DFT results

We ran r²SCAN+rVV10 shifted to the HSE06 gap on C₁₄H₆S₄ (space group C2/c, No. 15) and found that its refractive index at long wavelengths is 2.13, its electronic permittivity is 4.53, its refractive index at 589 nm is 2.31, its birefringence at long wavelengths is 0.250, its birefringence at 589 nm is 0.305 and its Abbe number is 5.9.

We ran HSE06 on La₂FeSi₂ (space group C2/m, No. 12) and found that its computed band gap is 0.00 eV.